| formula | space group | functional | hole mass (harmonic mean over directions) [m_e] | shear modulus (Hill average) [GPa] | Young's modulus (Hill average) [GPa] | elastic constant C11 [GPa] | elastic constant C12 [GPa] |
|---|---|---|---|---|---|---|---|
| CsMgAs | P4/nmm, No. 129 | BEEF-vdW | 0.728 | 13.53 | 31.94 | 53.17 | 6.56 |